Computed values

At the r2SCAN level, monoclinic Li1 Mg1 N4 W1 Y1 in P2_1/c shows an incompressibility of 89 GPa. At the r2SCAN level, Cu4Zn5Al in P4/m shows an incompressibility of 128 GPa. According to r2SCAN, trigonal C3 Sc2 Ti1 in P-3m1 has an incompressibility of 189 GPa. According to r2SCAN, tetragonal B1 Hf1 In1 Ir6 in P4/nmm has an incompressibility of 283 GPa. At the r2SCAN+U level, monoclinic Cu1 O2 V1 in C2/m shows an incompressibility of 160 GPa. At the r2SCAN level, monoclinic La1 S1 Se1 in P2_1/c shows an incompressibility of 70 GPa. At the r2SCAN level, rhombohedral C1 Mn1 N2 in R-3m shows an incompressibility of 103 GPa. At the r2SCAN+D4 level, rhombohedral Sc1 Si3 Te6 in R3 shows an incompressibility of 26 GPa.